DFT results

borophosphosilicate glass with three B and two P to 14 Si (modelled as Si28B6P4O75), reaction Si-O + HCl → Si-Cl + H-O of one molecule with one Si-O bond, at one 1.61 Å bond picked as typical, with the attacked Si bonded to 4 O, and the leaving O to 2 Si at an angle of 147° to the bond | PBE0-D3(BJ) on r2SCAN+rVV10 geometries (remark: not checked against measurements; the glass is a bond-switching model) | reactant complex energy with respect to the isolated molecule and the empty glass: -0.38 eV
a-As₂Se₃, reaction As-As + HCl → As-Cl + H-As of one molecule with one As-As bond, at one 2.53 Å bond picked for a low product, with the attacked As bonded to 2 Se and 1 As, and the leaving As to 1 Se and 2 As at angles of 85° and 95° to the bond | PBE0-D3(BJ) on r2SCAN+rVV10 geometries (remark: not checked against measurements; a learned potential made the glass) | reactant complex energy with respect to the isolated molecule and the empty glass: -0.07 eV
a-TiSi₂O₆, reaction Ti-O + NH3 → Ti-NH2 + H-O of one molecule with one Ti-O bond, scission of a representative 1.79 Å bond, with 5 O around the attacked titanium and 2 Ti subtending 120° at the leaving oxygen | PBE0-D3(BJ) on r2SCAN+rVV10 geometries (remark: not checked against measurements; a learned potential made the glass; other bonds change too; the search is unsure in glasses with a metal) | reactant complex energy with respect to the isolated molecule and the empty glass: -0.51 eV
a-SiO_x with x = 1.75 (simulation cell: Si₄₀O₇₀), reaction Si-Si + H2 → Si-H + H-Si of one molecule with one Si-Si bond, at one 2.33 Å bond picked for a low transition state and as typical, with the attacked Si bonded to 3 O and 1 Si, and the leaving Si to 2 O and 2 Si at angles of 103°, 113° and 114° to the bond | r2SCAN+rVV10 (remark: not checked against measurements; the glass is a bond-switching model) | reactant complex energy with respect to the isolated molecule and the empty glass: -0.10 eV
a-Si₂N₂O, reaction Si-N + CH3OH → Si-OCH3 + H-N of one molecule with one Si-N bond, at one 1.74 Å Si–N bond selected for a low-energy product, attacked Si coordinated by 1 O and 3 N, leaving N by 3 Si at 115° and 121° to that bond | r2SCAN+rVV10 (remark: not checked against measurements; a learned potential made the glass; other bonds change too) | reactant complex energy with respect to the isolated molecule and the empty glass: -0.12 eV
a-ZnSnO₃, reaction Sn-O + NH3 → Sn-NH2 + H-O of one molecule with one Sn-O bond, at a representative 2.06 Å Sn–O bond, with the attacked Sn coordinated by 6 O, and the leaving O by 2 Zn and 2 Sn at 91°, 98° and 104° to that bond | rev-vdW-DF2 on r2SCAN+rVV10 geometries (remark: not checked against measurements; a learned potential made the glass; other bonds change too; the search is unsure in glasses with a metal; includes a lasting rearrangement of the glass) | reactant complex energy with respect to the isolated molecule and the empty glass: 1.75 eV
a-GeSe, reaction Ge-Ge + CH3OH → Ge-OCH3 + H-Ge of one molecule with one Ge-Ge bond, typical single bond, r = 2.6 Å, attacked Ge (3 Se, 1 Ge), leaving Ge (2 Se, 1 Ge, at 94° and 103° to the bond) | r2SCAN+rVV10 (remark: not checked against measurements; a learned potential made the glass) | reactant complex energy with respect to the isolated molecule and the empty glass: 0.14 eV
a-SrTiO₃, reaction Ti-O + NH3 → Ti-NH2 + H-O of one molecule with one Ti-O bond, at one 1.98 Å bond picked for a low transition state and for a low product, with the attacked Ti bonded to 5 O, and the leaving O to 3 Ti and 1 Sr at angles of 96°, 107° and 156° to the bond | PBE0-D3(BJ) on r2SCAN+rVV10 geometries (remark: not checked against measurements; a learned potential made the glass; other bonds change too; the search is unsure in glasses with a metal) | reactant complex energy with respect to the isolated molecule and the empty glass: -0.18 eV
amorphous SiOₓ with x = 1.5 (modelled as Si44O66), reaction Si-O + HCl → Si-Cl + H-O of one molecule with one Si-O bond, at one 1.63 Å bond picked as typical, with the attacked Si bonded to 3 O and 1 Si, and the leaving O to 2 Si at an angle of 146° to the bond | r2SCAN+rVV10 (remark: not checked against measurements; the glass is a bond-switching model) | reactant complex energy with respect to the isolated molecule and the empty glass: 0.14 eV
a-GeS₂, reaction S-S + HBr → S-Br + H-S of one molecule with one S-S bond, at one 2.06 Å bond picked as typical, with the attacked S bonded to 2 S, and the leaving S to 1 S and 1 Ge at an angle of 96° to the bond | PBE0-D3(BJ) on r2SCAN+rVV10 geometries (remark: not checked against measurements; a learned potential made the glass) | reactant complex energy with respect to the isolated molecule and the empty glass: -0.20 eV
OSG (SiCOH) with a Si-CH₂-Si to Si-O-Si ratio of 1:3 (Si₃₂C₁₆O₄₈H₃₂ cell), reaction Si-C + H2S → Si-SH + H-C of one molecule with one Si-C bond, for one 1.87 Å Si–C bond selected for low transition-state energy, attacked Si coordinated by 2 O and 2 C, leaving C by 2 H and 2 Si, at 109°, 110° and 111° to the breaking bond | PBE0-D3(BJ) on r2SCAN+rVV10 geometries (remark: not checked against measurements; the glass is a bond-switching model) | reactant complex energy with respect to the isolated molecule and the empty glass: -0.62 eV
amorphous hydrogenated silicon carbonitride (a-SiCN:H) containing 21 at.% hydrogen (Si₄₆N₃₂C₂₆H₂₈ model), reaction Si-C + H2 → Si-H + H-C of one molecule with one Si-C bond, for one 2.03 Å bond picked to give a low-energy transition state, where C bonded to 4 Si (at 112°, 121° and 131° to the bond) is displaced from Si bonded to 2 N and 2 C | r2SCAN+rVV10 (remark: not checked against measurements; the glass is a bond-switching model; this glass's gap and easiest reactions may be those of defects) | reactant complex energy with respect to the isolated molecule and the empty glass: 0.05 eV
a-MgAl₂O₄, reaction Mg-O + HF → Mg-F + H-O of one molecule with one Mg-O bond, one reaction site selected for a low transition state, bond length 1.96 Å, 5 O on the attacked Mg, 2 Al and 1 Mg on the leaving O, angles to that bond at O of 109° and 133° | PBE0-D3(BJ) on r2SCAN+rVV10 geometries (remark: not checked against measurements; a learned potential made the glass; other bonds change too; the search is unsure in glasses with a metal) | reactant complex energy with respect to the isolated molecule and the empty glass: -0.48 eV
a-MgSiO₃, reaction Si-O + H2 → Si-H + H-O of one molecule with one Si-O bond, for a representative 1.63 Å bond between the Si under attack (bound to 4 O) and the leaving-group O (bound to 1 Si and 2 Mg, at 117° and 125° to the bond) | rev-vdW-DF2 on r2SCAN+rVV10 geometries (remark: not checked against measurements; a learned potential made the glass; the search is unsure in glasses with a metal) | reactant complex energy with respect to the isolated molecule and the empty glass: 0.48 eV
hydrogenated amorphous silicon-carbon alloy (a-SiC:H) with 42 at.% H (model composition Si₄₀C₄₄H₆₀), reaction Si-CH3 + HBr → Si-Br + CH4 of one molecule with one Si-CH3 bond, reacting bond Si–C, d = 1.87 Å, one site picked for a low TS, attacked Si: 1 H, 3 C neighbours, leaving C: 3 H, 1 Si neighbours at 107°, 112°, 114° to the bond | PBE0-D3(BJ) on r2SCAN+rVV10 geometries (remark: not checked against measurements; the glass is a bond-switching model) | reactant complex energy with respect to the isolated molecule and the empty glass: -0.04 eV
a-Al₃O₃N, reaction Al-N + H2 → Al-H + H-N of one molecule with one Al-N bond, for a representative 1.97 Å bond between the Al under attack (bound to 3 O, 2 N) and the leaving-group N (bound to 4 Al, at 88°, 98° and 124° to the bond) | r2SCAN on r2SCAN+rVV10 geometries (remark: not checked against measurements; a learned potential made the glass; other bonds change too; the search is unsure in glasses with a metal) | reactant complex energy with respect to the isolated molecule and the empty glass: 1.08 eV
a-Al₂SiO₅, reaction Al-O + NH3 → Al-NH2 + H-O of one molecule with one Al-O bond, attack at the Al of one AlO4 unit, 1.8 Å bond taken as typical, leaving O shared by 3 Al at 123° and 127° to this bond | r2SCAN+rVV10 (remark: not checked against measurements; a learned potential made the glass; other bonds change too; the search is unsure in glasses with a metal) | reactant complex energy with respect to the isolated molecule and the empty glass: 2.01 eV
a-C:H with 36 at.% H (modeled as C₉₆H₅₄), reaction C=C + HBr → C(Br)-CH of one molecule with one C=C bond, at one 1.34 Å bond picked as typical, with the attacked C bonded to 1 H and 2 C, and the double bond's other C to 3 C at angles of 114° and 123° to the bond | rev-vdW-DF2 on r2SCAN+rVV10 geometries (remark: not checked against measurements; the glass is a bond-switching model; other bonds change too; the molecule is no longer intact at the start) | reactant complex energy with respect to the isolated molecule and the empty glass: 0.15 eV
a-Hf₂Si₂O₅N₂, reaction Si-O + H2 → Si-H + H-O of one molecule with one Si-O bond, scission of a representative 1.63 Å bond, with 1 O and 3 N around the attacked silicon and 2 Si subtending 132° at the leaving oxygen | r2SCAN+rVV10 (remark: not checked against measurements; a learned potential made the glass; the search is unsure in glasses with a metal) | reactant complex energy with respect to the isolated molecule and the empty glass: -0.23 eV
a-Ga₂O₃, reaction Ga-O + HF → Ga-F + H-O of one molecule with one Ga-O bond, attack at the Ga of one GaO5 unit, 1.84 Å bond taken as typical, leaving O shared by 3 Ga at 99° and 129° to this bond | r2SCAN on r2SCAN+rVV10 geometries (remark: not checked against measurements; a learned potential made the glass; other bonds change too; the search is unsure in glasses with a metal) | reactant complex energy with respect to the isolated molecule and the empty glass: -0.58 eV
compacted amorphous SiO₂, reaction Si-O + NH3 → Si-NH2 + H-O of one molecule with one Si-O bond, one site chosen for a low-lying TS, d(Si–O) = 1.64 Å, ∠Si–O–Si = 122°, 4 O on the attacked Si, 2 Si on the leaving O | r2SCAN on r2SCAN+rVV10 geometries (remark: not checked against measurements; the glass is a bond-switching model) | reactant complex energy with respect to the isolated molecule and the empty glass: -0.13 eV
amorphous SiOCN with 11 at.% H (Si₄₀O₄₀N₁₈C₁₀H₁₄ model), reaction Si-O + H2S → Si-SH + H-O of one molecule with one Si-O bond, one representative 1.66 Å bond in a 120° Si–O–Si linkage, with 2 O, 1 N and 1 C ligands on the attacked Si and 2 Si on the leaving O | r2SCAN on r2SCAN+rVV10 geometries (remark: not checked against measurements; the glass is a bond-switching model) | reactant complex energy with respect to the isolated molecule and the empty glass: 0.37 eV
hydrogenated silicon-rich silicon nitride (SRN, a-SiN:H, H atomic fraction 13%) represented by Si₅₂N₅₆H₁₆, reaction Si-H + NH3 → Si-NH2 + H2 of one molecule with one Si-H bond, for a single site chosen for its low-energy transition state, bond length 1.49 Å, the Si under attack bound to 2 H and 2 N and the departing H to 1 Si | r2SCAN on r2SCAN+rVV10 geometries (remark: not checked against measurements; the glass is a bond-switching model) | reactant complex energy with respect to the isolated molecule and the empty glass: 0.02 eV
amorphous SiO2 with one OH group to six Si (modelled as Si36O75H6), reaction Si-OH + HBr → Si-Br + H2O of one molecule with one Si-OH bond, at one 1.62 Å bond picked for a low transition state, with the attacked Si bonded to 4 O, and the leaving O to 1 H and 1 Si at an angle of 124° to the bond | r2SCAN+rVV10 (remark: not checked against measurements; the glass is a bond-switching model) | reactant complex energy with respect to the isolated molecule and the empty glass: -0.09 eV